Calculations on the reactant complex of the gas-phase abstraction Cu(Me-amd) + OH → Cu(CH3NC(CH2)NCH3) + H2O (doublet; Me-amd: N,N'-dimethylacetamidinate) with ωB97M-V//ωB97X-D3(BJ) (remark: not checked against measurements) yield an enthalpy at 298 K with respect to the infinitely separated reactants of -279.5 kJ/mol.
With PW6B95-D3(BJ)//ωB97X-D3(BJ), we obtain for the reactant complex of the gas-phase abstraction Ni(tmeda)Cl2 + NH2 → Ni(CH3N(CH3)CH2CHN(CH3)CH3)Cl2 + NH3 (doublet; tmeda: tetramethylethylenediamine) (remark: not checked against measurements; spin-contaminated) an enthalpy at 298 K with respect to the infinitely separated reactants of -51.7 kJ/mol.
With r2SCAN-D4//ωB97X-D3(BJ), we obtain for an intermediate in the gas-phase formation of WH(CH3)5 and AlH2(CH3) from W(CH3)6 and AlH3 via ligand exchange (singlet, with both the old and the new bonds) (remark: not checked against measurements) an enthalpy at 298 K with respect to the infinitely separated reactants of -111.6 kJ/mol.
Calculations on the product complex of the gas-phase abstraction Pt(CH3)3Cp + O → Pt(CH2)(CH3)2Cp + OH (triplet) with PBE0-D3(BJ)//ωB97X-D3(BJ) (remark: not checked against measurements) yield an enthalpy at 298 K with respect to the infinitely separated reactants of -49.1 kJ/mol.
Calculations on the reactant complex of the gas-phase abstraction Cu(P(CH3)3)(acac) + O → Cu(CH3C(O)CHC(CH2)O)(P(CH3)3) + OH (triplet; acac: acetylacetonate) with PBE0-D3(BJ)//ωB97X-D3(BJ) (remark: not checked against measurements) yield an enthalpy at 298 K with respect to the infinitely separated reactants of -168.9 kJ/mol.
Calculations on the pre-reaction complex of the gas-phase insertion BCl3 + SiHCl → BCl2SiHCl2 (singlet) with ωB97M-V//ωB97X-D3(BJ) (remark: not checked against measurements) yield an enthalpy at 298 K with respect to the infinitely separated reactants of -63.3 kJ/mol.
Calculations on the reactant complex of the gas-phase abstraction Nb((CH3)3CN)(N(CH3)2)3 + OH → Nb(CH3C(CH2)(CH3)N)(N(CH3)2)3 + H2O (doublet) with PW6B95-D3(BJ)//ωB97X-D3(BJ) (remark: not checked against measurements) yield an enthalpy at 298 K with respect to the infinitely separated reactants of -205.3 kJ/mol.
Calculations on the post-reactive complex for TaHI4 + SiH4 → TaH2I3 + SiH3I (ligand exchange, gas phase) (singlet) with PBE0-D3(BJ)//ωB97X-D3(BJ) (remark: not checked against measurements) yield an enthalpy at 298 K with respect to the infinitely separated reactants of 33.3 kJ/mol.
Calculations on the product complex of the gas-phase silylation MoHCp(CO)3 + SiH4 → MoH(SiH3)(CO)3 + CpH (singlet) with ωB97M-V//ωB97X-D3(BJ) (remark: not checked against measurements) yield an enthalpy at 298 K with respect to the infinitely separated reactants of 64.4 kJ/mol.
Calculations on the product complex of the gas-phase abstraction RuH2(PF3)4 + NH2 → RuH(PF3)4 + NH3 (doublet) with PW6B95-D3(BJ)//ωB97X-D3(BJ) (remark: not checked against measurements) yield an enthalpy at 298 K with respect to the infinitely separated reactants of -159.8 kJ/mol.
With r2SCAN-D4//ωB97X-D3(BJ), we obtain for an intermediate of the gas-phase ligand exchange Pt(CH3)2(cod) + AlH(CH3)2 → PtH(CH3)(cod) + Al(CH3)3 (singlet, with both the old and the new bonds; cod: 1,5-cyclooctadiene) (remark: not checked against measurements) an enthalpy at 298 K with respect to the infinitely separated reactants of -79.4 kJ/mol.
Calculations on the reactant complex of the gas-phase ligand exchange Cu(iPr-amd) + SiH2Cl2 → CuH + SiHCl2N(C(CH3)(NCH(CH3)2))(CH(CH3)2) (singlet; iPr-amd: N,N'-diisopropylacetamidinate) with ωB97M-V//ωB97X-D3(BJ) (remark: not checked against measurements) yield an enthalpy at 298 K with respect to the infinitely separated reactants of -87.3 kJ/mol.
Calculations on an intermediate of the gas-phase oxidative addition Cu(hfac) + SiH2Cl2 → Cu(SiH2Cl)(hfac)Cl (singlet, with both the old and the new bonds; hfac: hexafluoroacetylacetonate) with r2SCAN-D4//ωB97X-D3(BJ) (remark: not checked against measurements) yield an enthalpy at 298 K with respect to the infinitely separated reactants of -84.5 kJ/mol.
With PW6B95-D3(BJ)//ωB97X-D3(BJ), we obtain for the entrance-channel complex of the gas-phase Rh(CH2CHCH2)(CO) + H2S → RhH(CH2CHCH2)(SH)(CO) oxidative addition (singlet) (remark: not checked against measurements) an enthalpy at 298 K with respect to the infinitely separated reactants of -104.4 kJ/mol.
With PBE0-D3(BJ)//ωB97X-D3(BJ), we obtain for the reactant complex of the gas-phase abstraction Cu(hfac)(vtms) + OH → Cu(Si(CH2)(CH3)2(CHCH2))(hfac) + H2O (doublet; hfac: hexafluoroacetylacetonate, vtms: vinyltrimethylsilane, SiC5H12) (remark: not checked against measurements) an enthalpy at 298 K with respect to the infinitely separated reactants of -136.0 kJ/mol.
Calculations on an intermediate in the gas-phase formation of ReF5I and AlFI2 from ReF6 and AlI3 via ligand exchange (doublet, with both the old and the new bonds) with r2SCAN-D4//ωB97X-D3(BJ) (remark: not checked against measurements; strong spin-orbit coupling is left out) yield an enthalpy at 298 K with respect to the infinitely separated reactants of -21.1 kJ/mol.
Calculations on the entrance-channel complex of the gas-phase Mo(C6H6)(CO)2 + HI → MoH(C6H6)I(CO)2 oxidative addition (singlet) with r2SCAN-D4//ωB97X-D3(BJ) (remark: not checked against measurements) yield an enthalpy at 298 K with respect to the infinitely separated reactants of -83.8 kJ/mol.
Calculations on the reactant complex of the gas-phase abstraction Mo((CH3)3CN)2(N(CH3)2)2 + OH → Mo((CH3)3CN)2(CH3NCH2)(N(CH3)2) + H2O (doublet) with PBE0-D3(BJ)//ωB97X-D3(BJ) (remark: not checked against measurements) yield an enthalpy at 298 K with respect to the infinitely separated reactants of -149.7 kJ/mol.
With PBE0-D3(BJ)//ωB97X-D3(BJ), we obtain for an intermediate of the gas-phase protolysis TiCpCl3 + N2H4 → Ti(NH2NH)CpCl2 + HCl (singlet, whose only reacting bonds are the old H-N and the new Ti-N) (remark: not checked against measurements) an enthalpy at 298 K with respect to the infinitely separated reactants of -28.5 kJ/mol.
Calculations on the reactant-side complex (gas-phase ligand exchange, Ta(CH3)3Cl2 + Zn(C2H5)2 → Ta(C2H5)(CH3)2Cl2 + Zn(C2H5)(CH3)) (singlet) with PBE0-D3(BJ)//ωB97X-D3(BJ) (remark: not checked against measurements) yield an enthalpy at 298 K with respect to the infinitely separated reactants of -13.3 kJ/mol.
Calculations on the product complex of the gas-phase protolysis Ni(CH2CHCH2)Cp + CH3C(O)OH → Ni(CH3C(O)O)Cp + CH3CHCH2 (singlet) with ωB97M-V//ωB97X-D3(BJ) (remark: not checked against measurements) yield an enthalpy at 298 K with respect to the infinitely separated reactants of -50.1 kJ/mol.
Calculations on the reactant complex of the gas-phase protolysis Ir(CH3O)F5 + CH3OH → Ir(CH3O)2F4 + HF (quartet) with PW6B95-D3(BJ)//ωB97X-D3(BJ) (remark: not checked against measurements; strong spin-orbit coupling is left out) yield an enthalpy at 298 K with respect to the infinitely separated reactants of -17.4 kJ/mol.
With r2SCAN-D4//ωB97X-D3(BJ), we obtain for the reactant complex of the gas-phase ligand exchange RuF5 + SiH3N(CH3)2 → Ru(N(CH3)2)F4 + SiH3F (quartet) (remark: not checked against measurements) an enthalpy at 298 K with respect to the infinitely separated reactants of -221.9 kJ/mol.
With PW6B95-D3(BJ)//ωB97X-D3(BJ), we obtain for the reactant-side complex (gas-phase ligand exchange, InCl3 + Ga(CH3)3 → In(CH3)Cl2 + Ga(CH3)2Cl) (singlet) (remark: not checked against measurements) an enthalpy at 298 K with respect to the infinitely separated reactants of -39.9 kJ/mol.